DFT results

With r²SCAN+rVV10, we obtain for Ti(NMe2)4 adsorbed on bare In0.5Ga0.5As(110) (adsorbed as the whole molecule, 0.51 per square nanometre) (remark: the alloy is an ordered stand-in) a shortest bond from adsorbate Ti to surface As of 2.85 Å, a shortest bond from adsorbate N to surface In of 2.33 Å, a shortest bond from adsorbate N to surface Ga of 2.08 Å, a largest change in Ti-N bond length on adsorption of 0.262 Å and a largest change in C-N bond length on adsorption of 0.028 Å.